DFT results

At the r2SCAN+rVV10 level, the ligand transfer O* + SO2Cl2 → O-SO2Cl* + Cl*, which hands Cl to a top Si atom (originally bonded to 4 O) on amorphous SiO2 (1.4 free OH per nm²) (cell area 1.45 nm²) (remark: one patch of a glass that a learned potential made; the site is in a strained three-membered ring; the surface is metastable, as it has a lower form) shows a ZPE(TS) − ZPE(adsorbed state) of -0.03 eV, a zero-point energy correction to the transition-state energy, relative to the separated reactants of 0.01 eV, a ZPVE correction to the adsorption energy before reaction of 0.04 eV and a ZPE(product) − ZPE(separated reactants) of 0.05 eV.
According to r2SCAN+rVV10, the etch step F2(g) → F (on a further Si) + F (on a further Si and its neighbour Si), with the surface's Si-Si parted (the first reaction of F2 near the C-Si dimer bond of (*Si)2(*SiF)CF; C in place of the reacting Si atom) on silicon (100) surface in the 2×1 reconstruction with one fluorine atom at each end of every dimer (in-plane cell area of 1.18 nm²) has a ΔE_ZPE, adsorbed reactant to TS of -0.03 eV, a ZPE correction to the transition-state energy relative to the separated reactants of 0.00 eV, a change in zero-point energy upon adsorption, before reaction of 0.03 eV and a ZPE(product) − ZPE(separated reactants) of 0.05 eV.